Compound, Symmetry, System, Functional, Energy in RPBE above the mixture of its competing phases [meV per atom]
MgZrAs2, P6_3mc, compare: mixture, RPBE against the same mixture relaxed again, 26
Ta3WSe8, Cm, compare: mixture, RPBE against the same mixture relaxed again, 0.0
KCrP, P4/nmm, compare: mixture, RPBE against the same mixture relaxed again, -32
Y3Co8Ge, P63/mmc, compare: mixture, RPBE against the same mixture relaxed again, 46
Ti2Fe4SnSi, P4/mmm, compare: mixture, RPBE against the same mixture relaxed again, 21
Sm3Ru4Ge13, Pm-3n, compare: mixture, RPBE against the same mixture, 28
LaBiO, P4/nmm, compare: mixture, RPBE against the same mixture relaxed again, 30
Cs2Ba25Ti2O28, P4mm, compare: mixture, RPBE against the same mixture relaxed again, 38
Ca3MgSe4, Pm-3m, compare: mixture, RPBE against the same mixture relaxed again, 40
Cu3VO4, I-42m, compare: mixture, RPBE against the same mixture relaxed again, 99
Y6Nb3C8, P-31m, compare: mixture, RPBE against the same mixture relaxed again, 92
Sc2NiGe6, Cmmm, compare: mixture, RPBE against the same mixture relaxed again, 29
Pt3Rh6Se16, P2/m, compare: mixture, RPBE against the same mixture relaxed again, 44
half-Heusler TiFeSb, -, compare: mixture, RPBE against the same mixture relaxed again, -36
Li9Co8Al19, P-31m, compare: mixture, RPBE against the same mixture relaxed again, 31
NbV3O10, P21, compare: mixture, RPBE against the same mixture relaxed again, 23